compound & symmetry & case & method & remark & result \\
\hline
ZrVSiGe & Pmm2 & +2.4% biaxial strain in the (001) plane & DFT-PBEsol & doubtful & smallest first-neighbour distance of germanium 2.677 Å \\
monoclinic GeSi3Ti3Zr & No. 6 & - & DFT-PBE & - & smallest first-neighbour distance of germanium 2.521 Å; maximum first-shell bond length around germanium 2.841 Å \\
SiGe & Cm & - & DFT-PBEsol & - & smallest first-neighbour distance of germanium 2.392 Å; maximum first-shell bond length around germanium 2.454 Å \\
monoclinic GeHg4S6 & No. 9 & - & DFT-PBE & - & smallest first-neighbour distance of germanium 2.213 Å; maximum first-shell bond length around germanium 2.251 Å \\
monoclinic ordered Ge0.5Si2.5N4 & No. 6 & - & DFT-PBEsol & - & smallest first-neighbour distance of germanium 1.801 Å; maximum first-shell bond length around germanium 1.835 Å \\
monoclinic CoGeNi3Si3 & No. 6 & - & DFT-PBEsol & - & smallest first-neighbour distance of germanium 2.311 Å; maximum first-shell bond length around germanium 2.658 Å \\
Ge2STe & Cm & - & DFT-PBEsol & - & smallest first-neighbour distance of germanium 2.498 Å; maximum first-shell bond length around germanium 3.118 Å \\
Ge4SSeTe2 & Pm & - & rev-vdW-DF2 & - & smallest first-neighbour distance of germanium 2.419 Å; maximum first-shell bond length around germanium 2.783 Å \\